## an isolated pair of neutral B and S atoms, lowest electronic state found, head-on collision, by centre-of-mass energy
scalar-relativistic PBE0 results
remark: not checked against measurements
distance of closest approach (at 1000 eV): 0.283 Å
distance of closest approach (at 3000 eV): 0.1561 Å

## isolated neutral He–Br atom pair, lowest-energy state found, zero impact parameter, as a function of c.m. collision energy
scalar-relativistic r2SCAN results
remark: not checked against measurements
distance of closest approach (at 1000 eV): 0.237 Å
distance of closest approach (at 3000 eV): 0.1356 Å

## isolated neutral Ti–Y atom pair, lowest-energy state found, zero impact parameter, as a function of c.m. collision energy
scalar-relativistic LDA results
remark: not checked against measurements
distance of closest approach (at 1000 eV): 0.568 Å
distance of closest approach (at 3000 eV): 0.3908 Å

## isolated neutral Ar–Sn atom pair, lowest-energy state found, zero impact parameter, as a function of c.m. collision energy
scalar-relativistic ωB97M-V results
remark: not checked against measurements
distance of closest approach (at 1 eV): 2.334 Å
distance of closest approach (at 3 eV): 2.052 Å
distance of closest approach (at 10 eV): 1.731 Å
distance of closest approach (at 30 eV): 1.438 Å
distance of closest approach (at 100 eV): 1.111 Å
distance of closest approach (at 300 eV): 0.834 Å